First-principles data

wurtzite gallium nitride, (Ca_Ga–Li_i) defect complex, charge 0, atom: Ca with 4 N at 2.22 to 2.24 Å, part of the defect / PBEsol ΔSCF on r2SCAN geometries (remark: such values missed their lab check, which had only other elements) / Ca 2p core-level binding energy shift relative to substitutional Ca on the Ga site in charge state -1 0.41 eV
sapphire (alumina), (C_Al–Ca_Al) defect complex, charge -2, atom: Ca with 6 O at 2.07 to 2.36 Å and 1 C at 2.79 Å, part of the defect / r2SCAN ΔSCF (remark: such values missed their lab check, which had only other elements) / Ca 2p core-level binding energy shift relative to substitutional Ca on the Al site in charge state -1 0.23 eV / Ca 2p BE shift due to initial-state effects, relative to the Ca-on-Al defect at q = -1 0.29 eV / final-state component of the Ca 2p CLS (vs. Ca_Al with q = -1) -0.06 eV